DFT results

crystal & space group & case & functional & remark & result \\
\hline
AgRuO3 & R-3 & (01-12) surface, ending in O over O & r²SCAN & - & outward displacement of the outermost O atoms relative to the slab centre -0.26 angstrom \\
(10$\bar{1}$0)-oriented Al$_{5}$C$_{3}$N surface & P6$_{3}$/mmc & outermost layer Al$_{3}$C$_{2}$, subsurface Al$_{4}$C$_{2}$N$_{2}$ & r²SCAN & - & outward displacement of the outermost C atoms relative to the slab centre 0.06 angstrom \\
(100)-oriented BiAsTe$_{3}$ surface & P2$_{1}$/m & outermost layer Te, subsurface AsTe & r²SCAN+rVV10 & - & outward displacement of the outermost Te atoms relative to the slab centre 0.01 angstrom \\
(10$\bar{1}$4)-oriented Ba$_{4}$Ir$_{3}$TaO$_{12}$ surface & R$\bar{3}$m & outermost layer a half-occupied layer of Ba$_{2}$O$_{2}$, subsurface Ir & r²SCAN & - & outward displacement of the outermost Ba atoms relative to the slab centre -0.12 angstrom; outward displacement of the outermost O atoms relative to the slab centre 0.09 angstrom \\
W$_{3}$O$_{7}$(PO$_{4}$) & P2$_{1}$2$_{1}$2$_{1}$ & (011) slab, outermost layer WO (out of WO$_{2}$), subsurface O (out of WO$_{2}$) and OP & r²SCAN & - & outward displacement of the outermost W atoms relative to the slab centre -0.64 angstrom; outward displacement of the outermost O atoms relative to the slab centre -0.10 angstrom \\
(100)-oriented LiScSi$_{2}$O$_{6}$ surface & C2/c & outermost layer a half-occupied layer of O, subsurface O, Si, a half-occupied layer of O and LiSc & r²SCAN & - & outward displacement of the outermost O atoms relative to the slab centre -1.75 angstrom \\
(110)-oriented cubic double perovskite Ba$_{2}$CaOsO$_{6}$ surface & - & outermost layer 2 O, subsurface Ba$_{2}$CaOsO$_{2}$ & r²SCAN & - & outward displacement of the outermost O atoms relative to the slab centre -0.22 angstrom \\
(111)-oriented Rh$_{2}$CuGe surface & Fm$\bar{3}$m & outermost layer a half-occupied layer of Cu, subsurface Rh & r²SCAN & - & outward displacement of the outermost Cu atoms relative to the slab centre -0.05 angstrom \\
Ni3Ge & I4/mmm & (112) surface, ending in Ni3Ge over Ni3Ge & r²SCAN & - & outward displacement of the outermost Ni atoms relative to the slab centre -0.04 angstrom; outward displacement of the outermost Ge atoms relative to the slab centre 0.04 angstrom \\
Sr2ScAlSe5 & Cmc21 & (100) surface, ending in Sr2ScAlSe5 over Sr2ScAlSe5 & r²SCAN+rVV10 & - & outward displacement of the outermost Sc atoms relative to the slab centre -0.52 angstrom; outward displacement of the outermost Sr atoms relative to the slab centre -0.18 angstrom; outward displacement of the outermost Al atoms relative to the slab centre -0.38 angstrom \\
Ta2PtS6 & C2/m & (20-1) surface, ending in S over 2 S & r²SCAN+rVV10 & - & outward displacement of the outermost S atoms relative to the slab centre 0.01 angstrom \\
(001)-oriented BaNi$_{2}$Si$_{2}$ surface & Cmcm & outermost layer a half-occupied layer of Ba, subsurface Si & r²SCAN & - & outward displacement of the outermost Ba atoms relative to the slab centre -0.34 angstrom \\
YSn2 & Cmcm & (001) surface, ending in YSn2 over YSn2 & r²SCAN & - & outward displacement of the outermost Y atoms relative to the slab centre 0.05 angstrom \\
(111)-oriented LiRhIn$_{2}$ surface & Fm$\bar{3}$m & outermost layer a half-occupied layer of Li, subsurface In & r²SCAN & - & outward displacement of the outermost Li atoms relative to the slab centre -0.01 angstrom \\
(21$\bar{3}$0)-oriented K$_{6}$MgO$_{4}$ surface & P6$_{3}$mc & outermost layer K, subsurface K (out of KMgO), K, a half-occupied layer of O, a half-occupied layer of O, 2 K, a half-occupied layer of O, MgO (out of KMgO) and K & r²SCAN & The ionisation energy lies outside the usual range, so it may be wrong & outward displacement of the outermost K atoms relative to the slab centre -0.10 angstrom \\
(100)-oriented Ca$_{3}$MgNi$_{2}$ surface & C2/m & outermost layer Ca, subsurface Ca and Ca & r²SCAN+rVV10 & - & outward displacement of the outermost Ca atoms relative to the slab centre -0.07 angstrom \\
(010)-oriented ordered Hg$_{0.25}$Zn$_{0.75}$Se surface & Pmn2$_{1}$ & outermost layer Zn$_{2}$Se$_{2}$, subsurface Se & r²SCAN+rVV10 & - & outward displacement of the outermost Zn atoms relative to the slab centre -0.59 angstrom; outward displacement of the outermost Se atoms relative to the slab centre 0.19 angstrom \\
(010)-oriented CaS$_{3}$O$_{10}$ surface & P2$_{1}$/c & outermost layer O (out of SO), subsurface O, O, S (out of SO) and SO & r²SCAN & - & outward displacement of the outermost O atoms relative to the slab centre 0.05 angstrom \\
La2CuO4 & Cmce & (001) surface, ending in half a plane of O over O & r²SCAN & - & outward displacement of the outermost O atoms relative to the slab centre -0.29 angstrom \\
CsCl-type CsI & Pm-3m & (211) surface, ending in half a plane of CsI over CsI & r²SCAN+rVV10 & - & outward displacement of the outermost I atoms relative to the slab centre 0.06 angstrom; outward displacement of the outermost Cs atoms relative to the slab centre -0.03 angstrom \\
(110)-oriented Zn$_{2}$NiO$_{4}$ surface & Imma & outermost layer a half-occupied layer of Zn, subsurface ZnNiO$_{4}$ & r²SCAN & - & outward displacement of the outermost Zn atoms relative to the slab centre -0.70 angstrom \\
(110)-oriented PtHg$_{4}$ surface & Im$\bar{3}$m & outermost layer a half-occupied layer of Hg, subsurface PtHg$_{2}$ & r²SCAN & - & outward displacement of the outermost Hg atoms relative to the slab centre 0.42 angstrom \\
Na2ZnV2O7 & P-421m & (101) surface, ending in O (out of 3 O) over Na, 2 O (out of 3 O) and V & r²SCAN & - & outward displacement of the outermost O atoms relative to the slab centre 0.25 angstrom \\
(20$\bar{1}$)-oriented BaCu$_{2}$F$_{8}$ surface & C2 & outermost layer F, subsurface F and Cu & r²SCAN & - & outward displacement of the outermost F atoms relative to the slab centre -0.22 angstrom \\